DFT results

Pb substituting for Ga (site 5 of 5) in Ga5AlAs6 in P3m1 (1 in 15) was studied in r2SCAN, where its substitution energy E<sub>sub</sub> equals 1.79 eV.